Computed values

AgAl3 [Pmmn] by r2SCAN → electron-phonon coupling constant λ 0.326, electrons' mean free path at 300 K 20.46 nm
Mo2Ag2Cu [I4mm] by HSE06 (remark: without LO-TO splitting) → highest zone-center phonon frequency 220 cm-1
hexagonal CaLiP [No. 194] by PBEsol → formation energy -1.04 eV/atom
rhombohedral CuTlO2 [No. 166] by r2SCAN → lattice constant a 3.477 Å, lattice constant c 17.51 Å, density 8.152 g/cm³, mean distance to the nearest neighbour 1.928 Å
tetragonal In5As4Sb [No. 82] by GFN1-xTB (tight binding) → bulk modulus 49 GPa
hexagonal Ti6InGe [No. 187] by HSE06 → volume 16.8 Å³/atom
trigonal Th2NSbO [No. 156], on the lattice of Th2NAsO by HSE06 → theoretical smallest direct gap 0.879 eV
tetragonal FrInO2 [No. 122], +1% uniaxial strain along [100] by HSE06 → theoretical smallest direct gap 3.064 eV
tetragonal Sr2ScBiO6 [No. 87] by PBEsol → lowest optical phonon at the zone centre (negative if imaginary) -91.62 cm⁻¹, mean electronic relative permittivity 4.882, long-wavelength refractive index (mean over directions) 2.210, birefringence (extraordinary less ordinary index) 0.032
triclinic Cs2Cd3Zr2S8 [No. 2] by PBEsol → hole mass (harmonic mean over directions) 1.436 m_e, shear modulus (Hill average) 7.90 GPa, Young's modulus (Hill average) 20.56 GPa, Poisson's ratio (Hill average) 0.301, longitudinal speed of sound in a polycrystal 2.609 km/s
tetragonal NaAgCdSiTe4 [No. 82] by r2SCAN → lowest optical phonon at the zone centre (negative if imaginary) 20.99 cm⁻¹
Mg2Si2P3As [C2] by PET-OMAD-S (machine-learned potential) → volume 21.3 Å³/atom
trigonal Zn5S4Te [No. 156] by HSE06 (remark: without LO-TO splitting) → highest zone-center phonon frequency 338 cm-1
Ra3CaO4 [Cmmm] by PBEsol → volume 20.5 Å³/atom
tetragonal Rb2PdF5 [No. 123], +2.4% biaxial strain in the (100) plane, other dimensions held by r2SCAN → theoretical band gap 0.00 eV
VHfCN [P4/nmm] by r2SCAN → formation energy -1.22 eV/atom